Calculated properties

initially clean Si(100)-p(2×2) (asymmetric dimers) with 3.4 F/nm² added, recoil ejection of F from the surface, kick along the outward normal to the F atom, which has 1 F-Si bond to the surface and is outermost, 1.18 nm² cell at 0 K by r2SCAN molecular dynamics (remark: this method missed its lab check on differences between elements' cohesive energies) => critical recoil energy 6.74 eV, recoil threshold energy normalised by the frozen-atom removal energy 1.17